Computed values

Calculations on the reaction NH3* + F* → NH2* + HF* on Ir(111) with harmonic transition-state theory on rev-vdW-DF2 (remark: this method missed its lab check on barriers; a lower minimum lies just before the saddle) yield a log10 of the forward rate constant in s⁻¹ (200 °C, per site at unit coverages) of 5.1, a log10 of the forward rate constant in s⁻¹ (300 °C, per site at unit coverages) of 6.6 and a log10 of the forward rate constant in s⁻¹ (400 °C, per site at unit coverages) of 7.6. With harmonic transition-state theory on r2SCAN+rVV10//rev-vdW-DF2, we obtain for the reaction CHCHCHC* → CCHCHC* + H* on Al-terminated γ-TiAl(110) (remark: the same calculation in rev-vdW-DF2 missed its lab check on barriers; the slab's lower magnetic state isn't used) a log10 of the forward rate constant in s⁻¹ (200 °C) of 7.7, a log10 of the forward rate constant in s⁻¹ (300 °C) of 8.7, a log10 of the forward rate constant in s⁻¹ (400 °C) of 9.4 and a log10 of the backward rate constant in s⁻¹ (300 °C, per site at unit coverages) of 4.5. With harmonic transition-state theory on RPBE//rev-vdW-DF2, we obtain for the dissociation step *CH2CH → *CH2 + *CH on the (110) facet of W a log10 of the forward rate constant in s⁻¹ (200 °C) of 4.6, a log10 of the forward rate constant in s⁻¹ (300 °C) of 6.1, a log10 of the forward rate constant in s⁻¹ (400 °C) of 7.2 and a log10 of the backward rate constant in s⁻¹ (300 °C, per site at unit coverages) of -0.6. Calculations on the H-transfer step from adsorbed Mo(OH)Cl4 to the Mo(111) surface, Mo(OH)Cl4* → MoOCl4* + H* with harmonic transition-state theory on optB88-vdW//rev-vdW-DF2 (remark: the same calculation in rev-vdW-DF2 missed its lab check on barriers; only an estimate, as no saddle converged; a reactant or product has no intact minimum; further bonds break past the saddle) yield a log10 of the forward rate constant in s⁻¹ (200 °C) of 0.0, a log10 of the forward rate constant in s⁻¹ (300 °C) of 2.2 and a log10 of the forward rate constant in s⁻¹ (400 °C) of 3.8. With harmonic transition-state theory on RPBE//rev-vdW-DF2, we obtain for cleavage of hydrogen from surface-bound AlH3, with AlH2 and H both staying adsorbed, on θ-CuAl2(001) terminated by aluminum (remark: the saddle is mainly another motion than the bond's breaking) a log10 of the forward rate constant in s⁻¹ (200 °C) of 9.1, a log10 of the forward rate constant in s⁻¹ (300 °C) of 9.8, a log10 of the forward rate constant in s⁻¹ (400 °C) of 10.4, a log10 of the backward rate constant in s⁻¹ (300 °C, per site at unit coverages) of 10.4 and a log10 of the reaction probability per collision from the gas (300 °C) of 0.0. With harmonic transition-state theory on RPBE//rev-vdW-DF2, we obtain for the reaction CH3CH2CH2CH2* → CH3CH2CH2CH* + H* on Ni/Si-terminated NiSi(111) (remark: the barrier may be too low, as DFT didn't follow the whole path) a log10 of the forward rate constant in s⁻¹ (200 °C) of -0.8, a log10 of the forward rate constant in s⁻¹ (300 °C) of 1.6, a log10 of the forward rate constant in s⁻¹ (400 °C) of 3.3 and a log10 of the backward rate constant in s⁻¹ (300 °C, per site at unit coverages) of 2.9. With harmonic transition-state theory on optB88-vdW//rev-vdW-DF2, we obtain for the H-transfer step from adsorbed CH2NCHC(CH2)O to the Cu(111) surface, CH2NCHC(CH2)O* → CH2C(O)CHNCH* + H* (remark: the same calculation in rev-vdW-DF2 missed its lab check on barriers) a log10 of the forward rate constant in s⁻¹ (200 °C) of 0.3, a log10 of the forward rate constant in s⁻¹ (300 °C) of 2.6, a log10 of the forward rate constant in s⁻¹ (400 °C) of 4.3 and a log10 of the backward rate constant in s⁻¹ (300 °C, per site at unit coverages) of 8.0. Calculations on SiHF2* ⟶ SiHF* + F* at the Ni-terminated (100) facet of δ-phase Ni2Si (lattice constants b < a < c) with harmonic transition-state theory on rev-vdW-DF2 (remark: this method missed its lab check on barriers) yield a log10 of the forward rate constant in s⁻¹ (200 °C) of 2.1, a log10 of the forward rate constant in s⁻¹ (300 °C) of 3.9, a log10 of the forward rate constant in s⁻¹ (400 °C) of 5.2 and a log10 of the backward rate constant in s⁻¹ (300 °C, per site at unit coverages) of 9.6. With harmonic transition-state theory on r2SCAN+rVV10//rev-vdW-DF2, we obtain for the elementary step SiCl* → Cl* + Si* on the (100) surface of CoSi terminated by both Co and Si (remark: the same calculation in rev-vdW-DF2 missed its lab check on barriers; the slab's lower magnetic state isn't used) a log10 of the forward rate constant in s⁻¹ (200 °C) of 11.5, a log10 of the forward rate constant in s⁻¹ (300 °C) of 11.7, a log10 of the forward rate constant in s⁻¹ (400 °C) of 11.8 and a log10 of the backward rate constant in s⁻¹ (300 °C, per site at unit coverages) of 11.4. With harmonic transition-state theory on rev-vdW-DF2, we obtain for F loss from TiF2* to give TiF* and F* on Si-terminated C49-TiSi2(021) (a axis shortest, b axis longest) (remark: this method missed its lab check on barriers; the surface itself rearranges) a log10 of the forward rate constant in s⁻¹ (200 °C) of 7.2, a log10 of the forward rate constant in s⁻¹ (300 °C) of 8.3 and a log10 of the forward rate constant in s⁻¹ (400 °C) of 9.1. Calculations on the fragmentation of adsorbed CH2CH into CH2 and CH adspecies on Si-terminated TaSi2(10-12) with harmonic transition-state theory on r2SCAN+rVV10//rev-vdW-DF2 (remark: the same calculation in rev-vdW-DF2 missed its lab check on barriers) yield a log10 of the forward rate constant in s⁻¹ (200 °C) of 4.4, a log10 of the forward rate constant in s⁻¹ (300 °C) of 5.9 and a log10 of the forward rate constant in s⁻¹ (400 °C) of 7.0. Calculations on the elementary step Me-amd_ads + HCOOH_ads → HMe-amd_ads + HCOO_ads on the (10-15) facet of Ru (HMe-amd: N,N'-dimethylacetamidine, Me-amd: N,N'-dimethylacetamidinate) with harmonic transition-state theory on r2SCAN+rVV10//rev-vdW-DF2 (remark: the same calculation in rev-vdW-DF2 missed its lab check on barriers) yield a log10 of the forward rate constant in s⁻¹ (200 °C, per site at unit coverages) of 5.0, a log10 of the forward rate constant in s⁻¹ (300 °C, per site at unit coverages) of 6.4, a log10 of the forward rate constant in s⁻¹ (400 °C, per site at unit coverages) of 7.4 and a log10 of the backward rate constant in s⁻¹ (300 °C, per site at unit coverages) of 0.7.